Simulation summary

According to PBEsol on HSE06 geometries, gallium substituting for silicon complexed with a vacant carbon site in 4H-SiC (4H polytype, charge 0, spin 1/2, on the hexagonal site of Si and the quasi-cubic site of C, about Cs symmetry, nucleus: Si with 4 C at 1.88 to 1.91 Å, 3.05 Å from the atom with the most spin) has a net spin on the atom (in its Voronoi cell) of 0.017 electrons. According to DD-PBE0 on HSE06 geometries, a substitutional gallium impurity complexed with a substitutional nitrogen impurity in diamond-cubic Ge (at the measured lattice, charge -1, spin 1/2, about C3v symmetry, nucleus: Ge with 4 Ge at 2.44 to 2.50 Å, 2.5 Å from the atom with the most spin, mean of 6 alike) (remark: the cell is far too small for this state; sensitive to the k-mesh) has a net spin on the atom (in its Voronoi cell) of 0.019 electrons. According to DD-PBE0 on HSE06 geometries, iron substituting for gallium complexed with germanium substituting for gallium in wurtzite GaN (space group P6<sub>3</sub>mc) (charge 0, spin 2, about C1 symmetry, nucleus: Ga with 4 N at 1.90 to 2.00 Å, 3.17 Å from the atom with the most spin) has a net spin on the atom (in its Voronoi cell) of 0.008 electrons. According to HSE, manganese in an interstitial position in zinc-blende SiGe (an ordered alloy, charge +2, spin 5/2, about Td symmetry, nucleus: Ge with 4 Si at 2.40 Å, 4.91 Å from the atom with the most spin, mean of 4 alike) has a net spin on the atom (in its Voronoi cell) of 0.018 electrons, a net s spin on the atom (in its PAW sphere) of 0.002 electrons, a net p spin on the atom (in its PAW sphere) of 0.010 electrons and a net d spin on the atom (in its PAW sphere) of 0.001 electrons. At the DD-PBE0 on HSE06 geometries level, Au on Ga's site in zinc-blende GaP (space group F-43m) (charge +1, spin 3/2, about Td symmetry, nucleus: P with 4 Ga at 2.36 Å, 9.74 Å from the atom with the most spin, mean of 12 alike) (remark: the ground state is unsure) shows a net spin on the atom (in its Voronoi cell) of 0.011 electrons. According to r2SCAN on HSE06 geometries, tantalum substituting for hafnium in ferroelectric orthorhombic HfO<sub>2</sub> (charge -1, spin 1, about C1 symmetry, nucleus: Hf with 7 O at 2.05 to 2.26 Å, 3.51 Å from the atom with the most spin) (remark: the electron may be partly the host's own) has a net spin on the atom (in its Voronoi cell) of 0.009 electrons. At the PBEsol on HSE06 geometries level, carbon substituting for oxygen complexed with potassium in an interstitial position in alpha-quartz SiO<sub>2</sub> (space group P3<sub>2</sub>21) (charge 0, spin 1/2, about C1 symmetry, nucleus: Si with 3 O at 1.61 to 1.65 Å and 1 C at 1.84 Å, part of the defect, 1.84 Å from the atom with the most spin) shows a net spin on the atom (in its Voronoi cell) of 0.023 electrons. According to HSE, carbon substituting for nitrogen complexed with silicon substituting for aluminum in wurtzite AlN (space group P6<sub>3</sub>mc) (charge +1, spin 1/2, about Cs symmetry, nucleus: Si with 3 N at 1.78 Å and 1 C at 1.82 Å, part of the defect, 1.82 Å from the atom with the most spin) has a net spin on the atom (in its Voronoi cell) of 0.005 electrons, a net s spin on the atom (in its PAW sphere) of -0.003 electrons, a net p spin on the atom (in its PAW sphere) of -0.006 electrons and a net d spin on the atom (in its PAW sphere) of 0.006 electrons.